Simulation summary

Task: estimate the r2SCAN+rVV10 result for a vacuum-separated HfO<sub>2</sub> (-111) slab containing 10 cation layers and constructed from the monoclinic structure (space group P21/c) (bare) (remark: not checked against measurements).
Answer: surface stress f along the 6.69 Å cell axis (f > 0 for tension) 3.99 N/m, surface stress σ<sub>s</sub> perpendicular to the 6.69 Å cell vector (negative if compressive) 2.47 N/m and abs. shear surface stress (along the 6.69 Å cell axis) 0.10 N/m